crystal; method; remark; result
amorphous Fe-B-Ni (14 at.% B and 9 at.% Ni, balance Fe); r2SCAN; "a learned potential made the glass; some cells are partly ordered"; ρ 7.55 g/cc
amorphous Se-Ge-Si (35 at.% Ge and 26 at.% Si, balance Se); r2SCAN+rVV10; a learned potential made the glass; "ρ 4.114 g/cc; Young modulus 42.537 GPa; mean coordination number ⟨r⟩ 3.187; bond length (mean) 2.402 Å; energy of formation from the elements -0.090 eV per atom"
amorphous aluminum silicon phosphorus oxide (Si/(Al+Si+P) = 0.37, P/(Al+Si+P) = 0.12); r2SCAN+rVV10; a learned potential made the glass; ρ 2.61 g/cc
amorphous lanthanum silicon aluminum zirconium oxide (Si/(La+Si+Al+Zr) = 0.22, Al/(La+Si+Al+Zr) = 0.11, Zr/(La+Si+Al+Zr) = 0.06); r2SCAN+rVV10; a learned potential made the glass; "ρ 5.320 g/cc; Young modulus 84.769 GPa; average coordination number of the cations 6.048; bond length (mean) 2.300 Å; energy of formation from the elements -3.563 eV per atom"
amorphous La67Mg23Hf10 oxide; r2SCAN+rVV10; a learned potential made the glass; ρ 6.15 g/cc
amorphous yttrium zirconium hafnium oxide (Zr/(Y+Zr+Hf) = 0.43, Hf/(Y+Zr+Hf) = 0.14); r2SCAN+rVV10; a learned potential made the glass; ρ 5.98 g/cc
amorphous Te-S-Ge (34 at.% S and 19 at.% Ge, balance Te); r2SCAN+rVV10; a learned potential made the glass; ρ 4.41 g/cc
amorphous aluminum zirconium oxide (Al0.84Zr0.16O1.58); r2SCAN+rVV10; a learned potential made the glass; ρ 3.67 g/cc
amorphous ZrHfON (21.2 at.% Zr, 15.3 at.% Hf, 44.4 at.% O and 19 at.% N); r2SCAN+rVV10; a learned potential made the glass; ρ 7.47 g/cc
amorphous AsSe9; r2SCAN+rVV10; a learned potential made the glass; ρ 4.22 g/cc
amorphous Se-Te-As (27 at.% Te and 14 at.% As, balance Se); r2SCAN+rVV10; a learned potential made the glass; ρ 4.79 g/cc
amorphous Mo-Nb (36 at.% Nb, balance Mo); r2SCAN; a learned potential made the glass; ρ 9.27 g/cc
amorphous (Zr0.91Hf0.09)O2; r2SCAN+rVV10; a learned potential made the glass; ρ 5.95 g/cc
amorphous calcium silicon oxide (Si/(Ca+Si) = 0.5); r2SCAN+rVV10; a learned potential made the glass; ρ 2.82 g/cc
amorphous In75Hf20Ga5 oxide; r2SCAN+rVV10; a learned potential made the glass; ρ 7.39 g/cc
amorphous Te-Se-Ge (27 at.% Se and 19 at.% Ge, balance Te); r2SCAN+rVV10; a learned potential made the glass; "ρ 5.061 g/cc; Young modulus 18.258 GPa; mean coordination number ⟨r⟩ 2.430; bond length (mean) 2.589 Å; energy of formation from the elements -0.014 eV per atom"
amorphous Al84Ta16 oxide; r2SCAN+rVV10; a learned potential made the glass; "ρ 4.439 g/cc; Young modulus 158.717 GPa; average coordination number of the cations 4.961; bond length (mean) 1.856 Å; energy of formation from the elements -3.188 eV per atom"
amorphous Al77Y12K11 oxide; r2SCAN+rVV10; a learned potential made the glass; ρ 3.18 g/cc
amorphous Zr57Ta27Al16 oxide; r2SCAN+rVV10; a learned potential made the glass; ρ 6.02 g/cc
amorphous Sn38In32Si30 oxide; r2SCAN+rVV10; a learned potential made the glass; ρ 5.36 g/cc
amorphous hafnium lanthanum oxide (La/(Hf+La) = 0.37); r2SCAN+rVV10; a learned potential made the glass; "ρ 8.139 g/cc; Young modulus 114.458 GPa; average coordination number of the cations 6.488; bond length (mean) 2.256 Å; energy of formation from the elements -3.764 eV per atom"
amorphous Co-Zr-B-Fe (17 at.% Zr, 12 at.% B and 7 at.% Fe, balance Co); r2SCAN; a learned potential made the glass; ρ 7.96 g/cc
amorphous Hf92Ge8 oxide; r2SCAN+rVV10; a learned potential made the glass; ρ 9.07 g/cc
amorphous Zr-B-Ta (26 at.% B and 14 at.% Ta, balance Zr); r2SCAN; a learned potential made the glass; "ρ 7.596 g/cc; mean coordination number ⟨r⟩ 11.637; bond length (mean) 2.937 Å; energy of formation from the elements -0.138 eV per atom"